LDA gives YCu₄Al [F4̄3m, cubic] a V/N of 14.0 Å^3/atom.
r2SCAN+D3(BJ)-ATM gives Sr₄AsBiO [I4mm, tetragonal] an ε(0) of 18.7.
r2SCANh gives ordered In₀.₂Al₀.₈P₀.₈As₀.₂ [R3m, rhombohedral] a calculated band gap of 2.04 eV.
r2SCAN predicts that LaLuO₃ [Pnma, orthorhombic] ((001) plane strained biaxially by +2%, remaining dimensions unchanged) has an ε(0) of 36.4. Measurements on unstrained LaLuO3 (perovskite, Pnma) find a static permittivity of 22 (single crystal).